Calculated properties

Indium substituting for silicon (InSi) (site 4 of 4) in IrPt₃Si₄ (No. 6) (1 out of 16) was studied in DFT (r2SCAN) (remark: doubtful: it includes the strain energy of another functional's geometry), where its substitutional energy equals 0.9 eV.
A neutral tellurium antisite on the selenium site (TeSe) (site 4 of 6) in HfTaSe₃Te (No. 6) (supercell size: 24 atoms) was studied in PBE+D3(BJ), where its DOS within ~0.4 eV of E_F equals 0.417 states/eV per atom.